We ran r2SCAN+rVV10 on Ba2Ca2BiAsO (I4mm) and found that its cell volume per atom is 28.8 Å^3/atom.

We ran r2SCAN+rVV10 on monoclinic CrK3Pu2Te6 (C2/m) and found that its cell volume per atom is 34.2 Å^3/atom.

When orthorhombic ordered KCuSe0.5S0.5 (Amm2) is calculated with r2SCAN+rVV10, the cell volume per atom is 27.7 Å^3/atom.

When Ni3Zn2Al2 (R-3m) is calculated with r2SCAN, the cell volume per atom is 12.8 Å^3/atom.

When monoclinic Cl6CrIn (C2) is calculated with r2SCAN+U+rVV10, the cell volume per atom is 24.3 Å^3/atom.

We ran r2SCAN on rhombohedral BiO8RbS2 (R-3) and found that its cell volume per atom is 15.5 Å^3/atom.

We ran r2SCAN on Sc6MoSb2 (P-62m) and found that its cell volume per atom is 22.8 Å^3/atom.

We ran r2SCAN+rVV10 on monoclinic Bi5Ga2In5 (C2/m) and found that its cell volume per atom is 28.5 Å^3/atom.

We ran r2SCAN on tetragonal Fe3MnZr4 (P4/mmm) and found that its cell volume per atom is 17.1 Å^3/atom.

We ran r2SCAN on hexagonal GeMn4N2Zn (P-6m2) and found that its cell volume per atom is 12.2 Å^3/atom.

We ran r2SCAN+U on triclinic K2O14Pu3Se2 (P-1) and found that its cell volume per atom is 16.8 Å^3/atom.

We ran r2SCAN on tetragonal Co4Ni (I4/m) and found that its cell volume per atom is 10.7 Å^3/atom.

We ran r2SCAN+rVV10 on LiSc2Br6 (C2/c) and found that its cell volume per atom is 27.0 Å^3/atom.

When triclinic C10H10N4O (P-1) is calculated with r2SCAN+rVV10, the cell volume per atom is 8.8 Å^3/atom.

We ran r2SCAN on monoclinic C3Cr2Ge3V4 (C2/c) and found that its cell volume per atom is 11.7 Å^3/atom.

We ran r2SCAN on orthorhombic Al9Ir3Sr2 (Cmcm) and found that its cell volume per atom is 17.7 Å^3/atom.